First-principles data

tetragonal Nb6MoPd in I4/mmm, no. 139, -0.5% biaxial strain in the (110) plane
functional: SOGGA
average DOS within approximately ±0.2 eV of the Fermi level: 0.769 states/eV per atom